Calculated properties

Q: What does optB88-vdW give for Zr3Ru3Ge2Si [P-62m] (remark: doubtful: it includes the strain energy of another functional's geometry)?
A: The ΔH$_f$ is -0.77 eV/atom.

Q: What does DFT (r2SCAN) give for Al$_4$CN$_2$S [I$\bar{4}$2m, No. 121]?
A: The ΔH$_f$ is -1.08 eV/atom.

Q: What does rMS-RPBEl give for Mo$_4$TaZr [Cmmm, No. 65] (remark: doubtful: it includes the strain energy of another functional's geometry)?
A: The ΔH$_f$ is -0.10 eV/atom.

Task: estimate the SevenNet-l3i5 (machine-learned potential) result for Co$_4$TaTi$_3$ [P4/mmm, No. 123].
Answer: ΔH$_f$ -0.35 eV/atom